First-principles data

r2SCAN+rVV10 run on SiSeS in No. 46 finished: average QTAIM atomic volume of Si = 6.9 Å^3, average QTAIM atomic volume of Se = 37.6 Å^3, average QTAIM atomic volume of S = 34.8 Å^3
r2SCAN+rVV10 run on C24H30N6O6S2 in No. 2 finished: average QTAIM atomic volume of C = 10.3 Å^3, average QTAIM atomic volume of H = 5.1 Å^3, average QTAIM atomic volume of O = 17.7 Å^3, average QTAIM atomic volume of N = 16.7 Å^3, average QTAIM atomic volume of S = 5.1 Å^3
r²SCAN run on Rh2TiHf in No. 63 finished: average QTAIM atomic volume of Hf = 13.1 Å^3, average QTAIM atomic volume of Ti = 10.0 Å^3, average QTAIM atomic volume of Rh = 20.6 Å^3
r2SCAN+rVV10 run on C14H16N8O4Pt in No. 2 finished: average QTAIM atomic volume of Pt = 12.6 Å^3, average QTAIM atomic volume of C = 9.9 Å^3, average QTAIM atomic volume of O = 15.9 Å^3, average QTAIM atomic volume of N = 13.8 Å^3, average QTAIM atomic volume of H = 6.0 Å^3
r²SCAN run on SnRu2Mg in No. 225 finished: average QTAIM atomic volume of Mg = 5.0 Å^3, average QTAIM atomic volume of Ru = 20.3 Å^3, average QTAIM atomic volume of Sn = 16.6 Å^3
r2SCAN+rVV10 run on ScCa2TlBr8 in No. 10 finished: average QTAIM atomic volume of Tl = 30.5 Å^3, average QTAIM atomic volume of Ca = 14.3 Å^3, average QTAIM atomic volume of Sc = 10.6 Å^3, average QTAIM atomic volume of Br = 39.5 Å^3
r2SCAN+rVV10 run on PtY2Sb in No. 38 finished: average QTAIM atomic volume of Y = 16.1 Å^3, average QTAIM atomic volume of Pt = 32.8 Å^3, average QTAIM atomic volume of Sb = 33.6 Å^3
r²SCAN run on GaHf6As2 in No. 189 finished: average QTAIM atomic volume of Hf = 17.3 Å^3, average QTAIM atomic volume of Ga = 20.4 Å^3, average QTAIM atomic volume of As = 24.5 Å^3
r²SCAN run on Ag2HF3 in No. 2 finished: average QTAIM atomic volume of Ag = 17.8 Å^3, average QTAIM atomic volume of H = 0.8 Å^3, average QTAIM atomic volume of F = 13.1 Å^3
r²SCAN run on NiEuSi2 in No. 63 finished: average QTAIM atomic volume of Eu = 17.8 Å^3, average QTAIM atomic volume of Ni = 14.9 Å^3, average QTAIM atomic volume of Si = 17.9 Å^3
r²SCAN run on Al2Cu3Ca in No. 191 finished: average QTAIM atomic volume of Ca = 13.6 Å^3, average QTAIM atomic volume of Cu = 20.4 Å^3, average QTAIM atomic volume of Al = 10.8 Å^3
r²SCAN run on Ca2LaTaN4 in Pmn21 finished: average QTAIM atomic volume of Ca = 13.4 Å^3, average QTAIM atomic volume of La = 22.0 Å^3, average QTAIM atomic volume of Ta = 12.8 Å^3, average QTAIM atomic volume of N = 19.8 Å^3
r2SCAN+rVV10 run on ZrPdBa2Se5 in No. 36 finished: average QTAIM atomic volume of Ba = 25.8 Å^3, average QTAIM atomic volume of Pd = 20.5 Å^3, average QTAIM atomic volume of Zr = 13.8 Å^3, average QTAIM atomic volume of Se = 31.4 Å^3
r²SCAN run on Cu2Rh2Fe in No. 166 finished: average QTAIM atomic volume of Fe = 10.2 Å^3, average QTAIM atomic volume of Rh = 15.7 Å^3, average QTAIM atomic volume of Cu = 11.1 Å^3
r²SCAN run on AlGa4Cu3Y2 in No. 115 finished: average QTAIM atomic volume of Y = 15.9 Å^3, average QTAIM atomic volume of Cu = 16.8 Å^3, average QTAIM atomic volume of Ga = 19.7 Å^3, average QTAIM atomic volume of Al = 10.5 Å^3
r2SCAN+rVV10 run on MnZnCu2Te4 in No. 121 finished: average QTAIM atomic volume of Cu = 16.5 Å^3, average QTAIM atomic volume of Zn = 16.8 Å^3, average QTAIM atomic volume of Mn = 16.2 Å^3, average QTAIM atomic volume of Te = 37.0 Å^3
r2SCAN+rVV10 run on CrCoSe2 in No. 25 finished: average QTAIM atomic volume of Co = 13.4 Å^3, average QTAIM atomic volume of Cr = 11.9 Å^3, average QTAIM atomic volume of Se = 28.5 Å^3
r²SCAN run on SnAgSc in No. 186 finished: average QTAIM atomic volume of Sc = 12.8 Å^3, average QTAIM atomic volume of Ag = 23.4 Å^3, average QTAIM atomic volume of Sn = 28.3 Å^3
r2SCAN+U run on Co2As2O5 in No. 2 finished: average QTAIM atomic volume of Co = 10.1 Å^3, average QTAIM atomic volume of As = 17.3 Å^3, average QTAIM atomic volume of O = 13.3 Å^3
r2SCAN+rVV10 run on SnSr3N in No. 65 finished: average QTAIM atomic volume of Sr = 21.3 Å^3, average QTAIM atomic volume of Sn = 54.4 Å^3, average QTAIM atomic volume of N = 21.5 Å^3
r2SCAN+rVV10 run on C12H8Cl2N2 in No. 14 finished: average QTAIM atomic volume of C = 10.3 Å^3, average QTAIM atomic volume of H = 6.0 Å^3, average QTAIM atomic volume of N = 13.1 Å^3, average QTAIM atomic volume of Cl = 28.1 Å^3
r2SCAN+rVV10 run on C11H13CuNO6 in No. 4 finished: average QTAIM atomic volume of N = 9.5 Å^3, average QTAIM atomic volume of H = 5.3 Å^3, average QTAIM atomic volume of Cu = 9.7 Å^3, average QTAIM atomic volume of C = 8.9 Å^3, average QTAIM atomic volume of O = 16.4 Å^3
r²SCAN run on CoY2Si2 in No. 12 finished: average QTAIM atomic volume of Y = 16.0 Å^3, average QTAIM atomic volume of Co = 16.2 Å^3, average QTAIM atomic volume of Si = 23.1 Å^3
r²SCAN run on Al2Pt2MgSc in No. 164 finished: average QTAIM atomic volume of Sc = 10.8 Å^3, average QTAIM atomic volume of Mg = 5.4 Å^3, average QTAIM atomic volume of Pt = 33.4 Å^3, average QTAIM atomic volume of Al = 8.3 Å^3